amorphous Zr26.1Si5.2Sr3.1O65.6
functional: r2SCAN+rVV10
remark: a learned potential made the glass
isochoric specific heat capacity from harmonic phonons at 500 K: 0.571 J g⁻¹ K⁻¹
isochoric specific heat capacity from harmonic phonons at 600 K: 0.592 J g⁻¹ K⁻¹